monoclinic Tl3InSc4O8 [Pm] by AM05 (remark: doubtful: it includes the strain energy of another functional's geometry) -> E_mix (ref. TlScO2 and InScO2, both Ima2) -0.072 meV per atom